{"compound": "monoclinic Ba3Pd3Zn3CdSi2", "space_group": "Cm", "method": "N12", "electronic DOS in a window of about ±0.4 eV centered on the Fermi energy [states/eV per atom]": 0.569}
{"compound": "trigonal Cu2GeS3", "space_group": "P31m", "system": "on the lattice of Cu2GeSe3", "method": "DFT-PBEsol", "remark": "doubtful: a control may not isolate what it is meant to, or may not be quite as described", "electronic DOS in a window of about ±0.4 eV centered on the Fermi energy [states/eV per atom]": 0.547}
{"compound": "trigonal Ti4S3Se3Te2", "space_group": "P3m1", "method": "r²SCAN+rVV10", "electronic DOS in a window of about ±0.4 eV centered on the Fermi energy [states/eV per atom]": 0.413, "polycrystalline shear modulus in the Voigt-Reuss-Hill approximation [GPa]": 19.79, "Young's modulus (Voigt–Reuss–Hill average) [GPa]": 49.83, "elastic constant C11 [GPa]": 110.2, "elastic constant C12 [GPa]": 27.25, "elastic constant C13 [GPa]": 10.78}
{"compound": "orthorhombic Al4N2AsSb", "space_group": "Pmm2", "method": "DFT (LDA)", "electronic DOS in a window of about ±0.4 eV centered on the Fermi energy [states/eV per atom]": 0.184}
{"compound": "monoclinic Ba3SrPd4Ag2", "space_group": "C2", "method": "vdW-DF-cx", "electronic DOS in a window of about ±0.4 eV centered on the Fermi energy [states/eV per atom]": 0.434}
{"compound": "trigonal ZrNbMoN3", "space_group": "P-3m1", "method": "DFT-PBEsol", "electronic DOS in a window of about ±0.4 eV centered on the Fermi energy [states/eV per atom]": 0.402, "polycrystalline shear modulus in the Voigt-Reuss-Hill approximation [GPa]": 160.5, "Young's modulus (Voigt–Reuss–Hill average) [GPa]": 411.9, "elastic constant C11 [GPa]": 549.9, "elastic constant C12 [GPa]": 208.3, "elastic constant C13 [GPa]": 188.1}
{"compound": "hexagonal MoNb2N3", "space_group": "P6_3/mmc", "method": "DFT-r2SCAN", "electronic DOS in a window of about ±0.4 eV centered on the Fermi energy [states/eV per atom]": 0.363}
{"compound": "monoclinic Au5Ag", "space_group": "P2/m", "method": "BEEF-vdW", "electronic DOS in a window of about ±0.4 eV centered on the Fermi energy [states/eV per atom]": 0.296}